1. 4H-SiC in P63mc, vanadium (V, which isn't a vacancy) on Si's site next to interstitial F, 4H polytype, charge +1, Cs symmetry, atom: the defect's F, with 1 C and 1 V as neighbours: r²SCAN (remark: further local modes may be missing) bond angle θ(C-F-V) 157 °